* hexagonal V3Sr5O12Br (#176), temperature: 300 K: r2SCAN meta-GGA lattice thermal conductivity along the c axis 1.3 W/m-K
* monoclinic Ca2VO7As (#8), temperature: 300 K: r2SCAN meta-GGA lattice thermal conductivity κ_L in the a direction 4.5 W/m-K, lattice thermal conductivity along [010] 3.4 W/m-K, lattice thermal conductivity along the c axis 3.8 W/m-K